[G₀W₀@HSE06 with spin-orbit coupling] Ag3LiSe2 in P-3m1, start: HSE06: margin of the class by G0W0 = 0.15 eV, inversion energy by G0W0 (negative if inverted) = -0.41 eV, lasting inversion energy by G0W0 = -0.15 eV
[G₀W₀@HSE06 with spin-orbit coupling] BiSiTe3 in R-3, start: HSE06: margin of the class by G0W0 = 0.68 eV, inversion energy by G0W0 (negative if inverted) = 0.68 eV
[G₀W₀@HSE06 with spin-orbit coupling] AgSbSe in Pnma, start: HSE06: margin of the class by G0W0 = 0.61 eV, inversion energy by G0W0 (negative if inverted) = 0.61 eV
[G₀W₀@HSE06 with spin-orbit coupling] BiHgNa in Pnma, start: HSE06: margin of the class by G0W0 = 0.57 eV
[G₀W₀@HSE06 with spin-orbit coupling] zinc monoantimonide (ZnSb) in R-3m, start: HSE06: margin of the class by G0W0 = 0.62 eV, inversion energy by G0W0 (negative if inverted) = -1.64 eV, lasting inversion energy by G0W0 = -0.62 eV
[G₀W₀@HSE06 with spin-orbit coupling] AgAs3In4 in P-3m1, start: HSE06: margin of the class by G0W0 = 0.26 eV, inversion energy by G0W0 (negative if inverted) = -0.41 eV, lasting inversion energy by G0W0 = -0.26 eV
[G₀W₀@HSE06 with spin-orbit coupling] Ge2Mg2Te3 in R-3m, start: HSE06: margin of the class by G0W0 = 0.33 eV
[G₀W₀@HSE06 with spin-orbit coupling] Sn2Ge in C2/m, start: HSE06: margin of the class by G0W0 = 0.70 eV, inversion energy by G0W0 (negative if inverted) = -0.70 eV, lasting inversion energy by G0W0 = -0.70 eV
[G₀W₀@HSE06 with spin-orbit coupling] Bi2As in C2/m, start: HSE06: margin of the class by G0W0 = 0.06 eV, inversion energy by G0W0 (negative if inverted) = -2.38 eV, lasting inversion energy by G0W0 = -0.06 eV
[G₀W₀@HSE06 with spin-orbit coupling] BaIn2Bi2 in R-3m, start: HSE06: margin of the class by G0W0 = 0.70 eV
[G0W0's levels and their symmetry (from r2SCAN, with HSE06's spin-orbit coupling)] InSbTeZn in R3m, start: r²SCAN: margin of the class by G0W0 = 0.36 eV, inversion energy by G0W0 (negative if inverted) = -0.36 eV
[G₀W₀@HSE06 with spin-orbit coupling] HgGa6SnAs8 in F-43m, start: HSE06: margin of the class by G0W0 = 0.15 eV, inversion energy by G0W0 (negative if inverted) = 0.15 eV, lasting inversion energy by G0W0 = 0.15 eV
[G₀W₀@HSE06 with spin-orbit coupling] Ag2GeHgTe4 in I-4, start: HSE06: margin of the class by G0W0 = 0.43 eV, inversion energy by G0W0 (negative if inverted) = 0.43 eV
[G₀W₀@HSE06 with spin-orbit coupling] hexagonal Bi2Ge2Te5, start: HSE06: margin of the class by G0W0 = 0.03 eV, inversion energy by G0W0 (negative if inverted) = -0.03 eV
[G₀W₀@HSE06 with spin-orbit coupling] As8Ga6GeHg in F-43m, start: HSE06: margin of the class by G0W0 = 0.44 eV, inversion energy by G0W0 (negative if inverted) = -0.57 eV, lasting inversion energy by G0W0 = -0.44 eV
[G₀W₀@HSE06 with spin-orbit coupling] BiMg3Pd4ScTe3 in P-43m, start: HSE06: margin of the class by G0W0 = 0.84 eV, inversion energy by G0W0 (negative if inverted) = -1.29 eV, lasting inversion energy by G0W0 = -0.84 eV
[G₀W₀@HSE06 with spin-orbit coupling] gallium bismuthide (GaBi) in Pnnm, start: HSE06: margin of the class by G0W0 = 0.41 eV, inversion energy by G0W0 (negative if inverted) = -0.41 eV, lasting inversion energy by G0W0 = -0.41 eV
[G₀W₀@HSE06 with spin-orbit coupling] Na2Mg3Pb2 in Ibam, start: HSE06: margin of the class by G0W0 = 0.35 eV, inversion energy by G0W0 (negative if inverted) = -0.35 eV, lasting inversion energy by G0W0 = -0.35 eV
[G0W0's levels and their symmetry (from r2SCAN, with HSE06's spin-orbit coupling)] GeHgLiNa in P2_1/m, start: r²SCAN: margin of the class by G0W0 = 0.49 eV, inversion energy by G0W0 (negative if inverted) = -0.70 eV
[G₀W₀@HSE06 with spin-orbit coupling] CdIn2Sb4Sn in I-42m, start: HSE06: margin of the class by G0W0 = 0.01 eV, inversion energy by G0W0 (negative if inverted) = 0.01 eV
[G₀W₀@HSE06 with spin-orbit coupling] Ge2Te in Cmcm, start: HSE06: margin of the class by G0W0 = 0.56 eV, inversion energy by G0W0 (negative if inverted) = -0.56 eV, lasting inversion energy by G0W0 = -0.56 eV
[G₀W₀@HSE06 with spin-orbit coupling] GeLa2S in R-3m, start: HSE06: margin of the class by G0W0 = 0.50 eV, inversion energy by G0W0 (negative if inverted) = -0.50 eV, lasting inversion energy by G0W0 = -0.50 eV
[G₀W₀@HSE06 with spin-orbit coupling] As2Au2NaY in Pnnm, start: HSE06: margin of the class by G0W0 = 0.48 eV, inversion energy by G0W0 (negative if inverted) = -0.48 eV, lasting inversion energy by G0W0 = -0.48 eV
[G₀W₀@HSE06 with spin-orbit coupling] ZnSnBi2 in I-42d, start: HSE06: margin of the class by G0W0 = 0.03 eV